First-principles data

RhNi₅Cu₆ intermetallic (space group #10), nickel-site iron (next to 8 Cu and 4 Ni), 1 in every 10 substituted by r²SCAN (remark: doubtful) -> electronic density of states near the Fermi level (within about 0.4 eV) 1.016 states/eV per atom
Sr₂Mo₁₂PS₁₅ (space group #146) by r2SCAN+D3(BJ)+SOC -> electronic density of states near the Fermi level (within about 0.4 eV) 0.473 states/eV per atom
Hf₅IrGa₂ intermetallic (space group #69), neutral hafnium monovacancy (6-fold site), supercell size: 32 atoms by GGA-PBEsol -> electronic density of states near the Fermi level (within about 0.4 eV) 0.933 states/eV per atom
Pd3AgSe6 (space group R3), Br substituting for Se (site 1 of 2), 1 in 24 by GGA-PBEsol (remark: doubtful) -> electronic density of states near the Fermi level (within about 0.4 eV) 0.452 states/eV per atom
tantalum selenide Ta₃Se₄ (space group #176) by r2SCAN-L -> electronic density of states near the Fermi level (within about 0.4 eV) 0.392 states/eV per atom
LaGa6Al (space group P4/mmm), Tl substituting for Al, 1 in 4 by r²SCAN -> electronic density of states near the Fermi level (within about 0.4 eV) 0.324 states/eV per atom
hafnium palladium antimonide HfPdSb (space group #62), antimony-site bismuth, 1 in every 8 substituted by TM -> electronic density of states near the Fermi level (within about 0.4 eV) 0.418 states/eV per atom
magnesium antimonide Mg₇Sb (space group #187) by GGA-PBEsol (remark: doubtful) -> electronic density of states near the Fermi level (within about 0.4 eV) 0.423 states/eV per atom